DFT-PBEsol gives La$_{2}$Au (P$\bar{3}$m1) a density of states within about 0.2 eV of the Fermi energy of 0.978 states/eV per atom, a G$_{VRH}$ of 13.15 GPa, a Hill-averaged Young's modulus of 34.72 GPa, a C11 of 46.06 GPa, a C12 of 15.36 GPa and a C13 of 26.18 GPa.